| Crystal | Symmetry | System | Method | Remark | Electron effective mass m* [m₀] |
|---|---|---|---|---|---|
| AlAsSiS | P3m1 | - | r²SCAN+D4+SOC | - | 0.55 |
| AgZnPS4 | I-4 | - | HSE06 hybrid DFT | - | 0.32 |
| In2TeS5 | P1 | - | DFT (PBEsol) | doubtful | 0.88 |
| HfS2 | C2/m | - | r²SCAN+D3(BJ) | doubtful | 0.54 |
| Rb2BaCd2SeS3 | Cm | - | r2SCAN meta-GGA | - | 0.30 |
| Ag2ZnBr4 | P-42m | - | BLYP+U | - | 0.31 |
| InAlSeS | Pnma | - | r²SCAN+rVV10 | - | 0.25 |
| AsSeCl | P3m1 | sheet, 2 layers | r²SCAN+D3(BJ) | - | 0.26 |
| KRbCd2F6 | Fm-3m | - | DFT (PBEsol) | - | 0.43 |
| YAgS2 | P3m1 | - | r²SCAN+D3(BJ)-ATM | - | 0.90 |
| LaY3O6 | Cm | - | DFT (PBEsol) | doubtful | 1.03 |
| SrGa2S4 | I422 | - | r2SCAN meta-GGA | - | 0.43 |
| LaH2I | P-3m1 | sheet, 1 layer | PBEsol+D3 | - | 1.35 |
| Bi2Sb2STe5 | P2/m | 2D form, 1L nanosheet | r²SCAN+rVV10 | - | 0.12 |
| LiCrBr4 | P2/m | - | rVV10 | - | 1.06 |
| ScF3 | Pm-3m | - | GLLB-SC | doubtful | 2.11 |
| CsRb2TcO4 | I-42m | - | r2SCAN meta-GGA | - | 1.30 |
| Y3Sc2InN6 | Cmmm | - | vdW-DF-cx | - | 0.25 |
| Mg2GaIn3O8 | R3m | - | LAK | - | 0.26 |
| TiP2O6F2 | P-3m1 | sheet, 3 layers | r2SCAN meta-GGA | - | 1.04 |
| ZnAg2SiS4 | Fmm2 | - | r2SCAN meta-GGA | - | 0.23 |
| CdBr2 | R-3m | 2D form, 2-layer slab | r²SCAN+rVV10 | - | 0.32 |
| MgS | Cmc2_1 | - | LAK | - | 0.29 |
| MgCdZn2Se4 | Cm | - | r2SCAN meta-GGA | - | 0.14 |